Calculated properties

## Pt2IBr2Cl3 in Cc
r²SCAN results
volume: 28 A^3/atom

## Sn2Ge2STe3 in R3m, antimony incorporated on the tin sublattice (Sb_{Sn}) (3-fold site), 1 out of 8
HSE results
calculated widest gap in the density of states around E_F: 0.539 eV
calculated gap between the highest occupied and lowest unoccupied levels: 0.000 eV

## Pd-Ni-Au compound Pd2NiAu in R-3m, (11-20) face, d_slab = 5.5 Å
r²SCAN results
⟨d_NN⟩: 2.518 Å
vertical distance between the film's topmost and bottommost nuclei: 4.234 Å
shortest interatomic contact: 2.336 Å

## Nb-V-Ga compound NbV2Ga2 in C2/m, (001) face, d_slab = 4.8 Å
GGA-PBEsol results
E_surf: 2.6 J/m2

## Na2PtTe2 (sodium platinum telluride) in Cmc2_1, phosphorus incorporated on the tellurium sublattice (P_{Te}) (5-fold site), 1 out of 12
SevenNet-l3i5 (machine-learned potential) results
substitution energy E_sub: 0.4 eV

## Ga6N5P in R3, neutral gallium vacancy (V_{Ga}) (site 3 of 4), 24-atom cell, chemical potentials of the pure elements
MACE-MPA-0+D3(BJ) (machine-learned potential) results
ΔE_f: 2.9 eV

## KTaO3 (potassium tantalum oxide) in Pm-3m
SevenNet-l3i5 (machine-learned potential) results
polycrystalline P-wave velocity: 7.037 km/s
polycrystalline shear wave velocity: 4.089 km/s
elastic Debye temperature θ_D: 573.1 K
measured: Debye temperature = 594 K (cubic perovskite, from elastic constants, low-temperature limit)

## Ca-Mg compound Ca4Mg in I4/m, (100) face, d_slab = 9.6 Å
PET-OMat-S (machine-learned potential) results
E_surf: 0.5 J/m2

## Zr8In2C3N3 in P-3m1, neutral carbon vacancy (V_{C}) (site 2 of 2), 48 atoms per supercell
GGA-PBEsol results
electronic DOS in a window of about ±0.4 eV centered on the Fermi energy: 0.332 states/eV per atom

## CsRb2YI6 (cesium rubidium yttrium iodide) in R3, tellurium incorporated on the iodine sublattice (Te_{I}) (site 1 of 2), 1 out of 18
GGA-PBEsol results
substitution energy E_sub: 2.4 eV

## Ru-Ir-Co compound RuIr2Co9 in P-6m2, iron incorporated on the cobalt sublattice (Fe_{Co}) (site 5 of 5), 11.1% Fe substitution
HSE12s results
remark: doubtful: the cells may be in different spin or electronic states, so their differences needn't come from the stated change
electronic DOS in a window of about ±0.4 eV centered on the Fermi energy: 0.437 states/eV per atom
spin polarization ratio near the Fermi energy: -16.21 %
total magnetization of the cell: 20.96 μB

## Fe-Co-Ni compound FeCo2Ni4 in R3m
MACE-MPA-0 (machine-learned potential) results
E_form: 0.0 eV/atom

## Nb3Si2 (niobium silicide) in P4/mbm, silver incorporated on the silicon sublattice (Ag_{Si}), 1 out of 12
PET-OMat-S (machine-learned potential) results
substitution energy E_sub: 2.2 eV

## AuCu3Al2 in I41/amd, (001) surface, 5.7 Å film
HSE12s results
remark: doubtful
electronic DOS in a window of about ±0.2 eV centered on the Fermi energy: 0.216 states/eV per atom

## CaRhGa3 in I4mm, (100) surface, 6.3 Å film
optB88-vdW results
calculated band gap: 0.0 eV

## ordered In0.75Al0.25P in R-3m, (11-20) face, d_slab = 3.8 Å
MS-PBEl results
E_vac − E_CBM: 4.5 eV

## Ga3Al3N4P2 in P3m1, arsenic incorporated on the nitrogen sublattice (As_{N}) (site 3 of 4), 1 out of 12
r²SCAN results
length of lattice vector a: 3.401 Å
lattice parameter c: 16.91 Å
mean distance between the dopant and its 4 nearest neighbours: 2.354 Å
relative change in mean atomic volume: 4.155 %

## PtAs (platinum arsenide) in P6_3/mmc, (10-10) face, d_slab = 13.4 Å
HSE results
workfunction: 4.9 eV

## FrRhF6 in R-3, (11-20) surface, 4.0 Å film
GGA-PBEsol results
E_surf: 0.1 J/m2

## Si4CGe3 in P-4m2, neutral germanium vacancy (V_{Ge}) (site 1 of 2), 64 atoms per supercell
optPBE-vdW results
electronic DOS in a window of about ±0.4 eV centered on the Fermi energy: 0.093 states/eV per atom

## Pt-Ni compound Pt3Ni7 in C2/m
r²SCAN results
E_form: -0.1 eV/atom
measured: Pt0.3Ni0.7 (alloy, Fm-3m): formation enthalpy = -7.811 kJ/mol (298 K, solid solution, from solid Pt and Ni)

## GaAlSeS in P-3m1, 2D sheet, layer count 1
HSE06+D3 results
cleaving energy: 0.2 J/m2

## Ag5Al, (10-10) film, about 9 Å thick ({11-20} on the underlying hexagonal axes), with Au for the outermost Ag
GGA-PBEsol results
workfunction: 5.0 eV

## Hf-Zr-Co-Ni compound HfZrCoNi in Amm2, (110) face, d_slab = 5.0 Å
GGA-PBEsol results
E_surf: 1.9 J/m2